{"compound": "GaEt3 adsorbed on bare cubic TaN(100), distorted", "system": "coverage 0.65 per nm², intact", "method": "vdW-DF2", "remark": "the thin slab distorts; the surface is metastable, as it has a lower form", "shortest interfacial Ga-N bond, adsorbate Ga to substrate N [Å]": 2.23}